Calculated properties

PBEsol + harmonic transition-state theory on rescaled RPBE geometries and vibrations gives F diffusing interstitially in Co (P63/mmc) (FM order, HF/H2 atmosphere with 1 bar of each gas, extrapolated from the dilute limit with compound formation suppressed) (remark: not checked against measurements) a log10 permeability in atoms/(m·s) at 100 °C of -51.7, a log10 permeability in atoms/(m·s) at 400 °C of -20.7 and a log10 permeability in atoms/(m·s) at 800 °C of -6.2.